Computed values

DFT (r2SCAN) run on low-density a-InGaZnO₄ (ρ = 4.75 g/cm³), O atom (neighbours Zn at 1.99 Å (which has 3 O), Zn at 2.05 Å (3 O), In at 2.16 Å (5 O), In at 2.17 Å (5 O); 2.8 Å from the defect) at an O vacancy (charge 0; the missing O was bonded to 1 In and 3 Zn; nearest metals Zn at 1.6 Å, In at 1.6 Å, Zn at 2.3 Å, Zn at 3.0 Å and Zn at 3.1 Å) (remark: such values missed their lab check; a learned potential made the glass; includes a lasting rearrangement of the glass) finished: ¹⁷O C_Q = -2.97 MHz, ηQ = 0.81
LC-ωPBE-D3(BJ)/SMD//B3LYP-D4 run on cleavage of the Ge-O bond in the Ge model cluster GeH₂(GeH₃)-OH by aqueous H₃PO₄, microsolvated by 3 extra waters, 1 mol/L etchant, associative route (remark: this method missed its lab check) finished: largest free energy barrier at 25 °C measured from the reactants or any preceding minimum = 45.9 kJ/mol, log10 of the Eyring rate constant per bond (s⁻¹) at 25 °C and 1 M etchant = 4.8
transition-state theory on ωB97M-V//PBE0-D3(BJ) run on the gas-phase reaction SiMeCl3 + NH3 → SiCl3(NH2) + CH4 (remark: not checked against measurements; the barrier from the reactants' complex may be much higher) finished: log10(k_obs/s⁻¹) under pseudo-first-order conditions, 100 Pa co-reactant, 200 °C = -20.5, log10(k_obs/s⁻¹) under pseudo-first-order conditions, 100 Pa co-reactant, 300 °C = -16.5, log10(k_obs/s⁻¹) under pseudo-first-order conditions, 100 Pa co-reactant, 400 °C = -13.7
HSE06-D3(BJ) on r²SCAN+rVV10 geometries run on a parallel bilayer of WSi2N4 midway between AbBcBbA BcCaCcB and AbBcBbA CaAbAaC stacking, sites lettered from the bottom, anions in capitals (remark: not checked against measurements; sensitive to the layer spacing, which this method didn't relax) finished: energy relative to AbBcBbA BcCaCcB stacking = 17.88 meV per unit cell
hybrid DFT (HSE06) run on wurtzite GaN (P63mc), interstitial Ag, in its lowest form at each charge (remark: not checked against measurements) finished: ε(2+/+) − Ev = 0.24 eV, pressure coefficient of ε(+2/+1) − EV = -7 meV/GPa, d[EC − ε(+2/+1)]/dP = 45 meV/GPa
DFT (r2SCAN) run on low quartz (silicon dioxide), complex of a carbon dopant on a silicon site and a gallium dopant on a silicon site, charge 0, C1 symmetry, atom: the defect's C, with 3 O as neighbours finished: ωE (stiffest axis, all other atoms clamped) = 1388 cm⁻¹, second-highest vibrational wavenumber from the single-atom partial Hessian (all other atoms frozen) = 1185 cm⁻¹, Einstein wavenumber along the softest principal axis (all other atoms fixed) = 672 cm⁻¹
scalar-relativistic r²SCAN run on isolated neutral Sr–I atom pair, energetically lowest electronic state obtained finished: HOMO eigenvalue at an interatomic distance of 2.4 Å = -3.29 eV, HOMO eigenvalue at an interatomic distance of 2.6 Å = -3.45 eV
DFT (PBEsol) run on Al3Ni (Pnma), Ni on Al's site paired with one Al vacancy (remark: not checked against measurements; its lowest form is Ni vacancy plus 2 × Ni on Al's site) finished: binding energy Eb (positive if bound) for Ni vacancy and 2 × Ni on Al's site = 0.81 eV